Calculated properties

When a neutral Ti-on-Pd antisite defect (Ti$_{Pd}$) in cubic TiPdZnAl in F$\bar{4}$3m (calculated in a cell of 32 atoms) is calculated with LDA, the DOS near E$_{F}$ (about ±0.4 eV) is 0.520 states/eV per atom.
When W substituting for Ta (W$_{Ta}$) (site 1 of 2) in 6R-tantalum diselenide in R3m (1 of 8 replaced) is calculated with optB88-vdW, the DOS near E$_{F}$ (about ±0.4 eV) is 0.606 states/eV per atom.
We ran HSE06 on a neutral vacancy on the Sb sublattice (V$_{Sb}$) in tetragonal Pt$_{5}$SnSb in P4/mmm (calculated in a cell of 28 atoms) and found that its DOS near E$_{F}$ (about ±0.4 eV) is 0.261 states/eV per atom.
We ran HSE06 on a neutral O interstitial in VMoIr6 in P-6m2 (24-atom cell) and found that its DOS near E$_{F}$ (about ±0.4 eV) is 0.381 states/eV per atom.
We ran r2SCAN+rVV10 on orthorhombic SrCaIr$_{2}$In$_{8}$ in Pmm2 and found that its DOS near E$_{F}$ (about ±0.4 eV) is 0.266 states/eV per atom.
When Co5Ge3 in Cmmm is calculated with r2SCAN, the DOS near E$_{F}$ (about ±0.4 eV) is 0.602 states/eV per atom, the spin polarization near the Fermi level is -4.12 % and the max. atomic spin moment m$_{s}$ is 1.043 Bohr magnetons.
When a neutral Cu-on-Al antisite in Pt3CuAl2 in P4/mmm (24-atom cell) is calculated with r2SCAN, the DOS near E$_{F}$ (about ±0.4 eV) is 0.265 states/eV per atom.
We ran vdW-DF3-opt2 on a neutral vacancy on the N sublattice (V$_{N}$) in cubic Zr$_{4}$BN$_{3}$ in Pm$\bar{3}$m (calculated in a cell of 32 atoms) and found that its DOS near E$_{F}$ (about ±0.4 eV) is 0.306 states/eV per atom.
We ran SCAN on Mg3Pt3Al2 in P63/mcm and found that its DOS near E$_{F}$ (about ±0.4 eV) is 0.353 states/eV per atom.
When La4AlSbSeS in P-1 is calculated with HSE12s, the DOS near E$_{F}$ (about ±0.4 eV) is 0.401 states/eV per atom.
We ran r2SCAN on a neutral vacancy on the C sublattice (V$_{C}$) in rhombohedral Ti$_{2}$GaC in R$\bar{3}$m (calculated in a cell of 28 atoms) and found that its DOS near E$_{F}$ (about ±0.4 eV) is 0.484 states/eV per atom.
When CaRhFeAsP in C2 is calculated with r2SCAN (remark: doubtful: it relaxed to a cell whose proportions differ from the given one's by over 8%), the DOS near E$_{F}$ (about ±0.4 eV) is 0.435 states/eV per atom and the formation energy referenced to the I$\bar{4}$m2 phases of CaRhFeP$_{2}$ and CaRhFeAs$_{2}$ is -4.463 meV/atom.
When LaY3Zn3Ga in R3m is calculated with rVV10, the DOS near E$_{F}$ (about ±0.4 eV) is 0.877 states/eV per atom.
We ran PBEsol on rhombohedral Ti$_{3}$TaNb$_{3}$C$_{7}$ in R3m and found that its DOS near E$_{F}$ (about ±0.4 eV) is 0.302 states/eV per atom, its isotropic shear modulus μ (Hill approximation) is 216.5 GPa, its Young's modulus E in the Hill approximation is 523.2 GPa, its single-crystal elastic constant C11 is 584.8 GPa, its single-crystal elastic constant C12 is 142.8 GPa and its single-crystal elastic constant C13 is 173.3 GPa.
When Sc substituting for In (Sc$_{In}$) in tetragonal Pd$_{5}$InSe in P4/mmm (1 of 4 replaced) is calculated with SG4, the DOS near E$_{F}$ (about ±0.4 eV) is 0.422 states/eV per atom.
When monoclinic Sn$_{5}$Ge$_{7}$ in Cm is calculated with HSEsol, the DOS near E$_{F}$ (about ±0.4 eV) is 0.035 states/eV per atom.
When a neutral S-on-P antisite in NiPS in Pca21 (24-atom cell) is calculated with BLYP, the DOS near E$_{F}$ (about ±0.4 eV) is 0.582 states/eV per atom.
We ran SOGGA on Se substituting for Bi (Se$_{Bi}$) in orthorhombic Sr$_{2}$Ti$_{2}$Bi$_{2}$OF$_{2}$ in Fmmm (1 of 8 replaced) and found that its DOS near E$_{F}$ (about ±0.4 eV) is 0.366 states/eV per atom.
When Hf substituting for Ti (Hf$_{Ti}$) in orthorhombic TiNb$_{6}$Ga in Amm2 (1 of 4 replaced) is calculated with r2SCAN+rVV10, the DOS near E$_{F}$ (about ±0.4 eV) is 0.983 states/eV per atom.
We ran r2SCAN on tetragonal LuSc$_{3}$Ni$_{2}$Ga$_{2}$ in I4mm and found that its DOS near E$_{F}$ (about ±0.4 eV) is 0.554 states/eV per atom and its formation energy referenced to the P4/mmm phases of Sc$_{2}$NiGa and Lu$_{2}$NiGa is 3.550 meV/atom.
When a neutral vacancy on the N sublattice (V$_{N}$) (next to 3 Nb and 3 Ta) in hexagonal ZrTa$_{2}$NbN$_{4}$ in P$\bar{6}$m2 (calculated in a cell of 32 atoms) is calculated with AM05, the DOS near E$_{F}$ (about ±0.4 eV) is 0.357 states/eV per atom.
When Sb substituting for Ti (Sb$_{Ti}$) (site 2 of 4) in trigonal HfTi$_{4}$S$_{4}$Se$_{6}$ in P3m1 (dopant: Sb, 6.25%) is calculated with r2SCAN+D3(BJ)-ATM, the DOS near E$_{F}$ (about ±0.4 eV) is 0.279 states/eV per atom.
When rhombohedral Ag$_{2}$Cu$_{2}$Al$_{3}$ in R3m is calculated with HISS, the DOS near E$_{F}$ (about ±0.4 eV) is 0.209 states/eV per atom.
We ran r2SCAN+D3(BJ)-ATM+SOC on Ir substituting for Sc (Ir$_{Sc}$) in trigonal Sc$_{2}$C (discandium carbide) in P$\bar{3}$m1 (1 of 18 replaced) and found that its DOS near E$_{F}$ (about ±0.4 eV) is 0.599 states/eV per atom.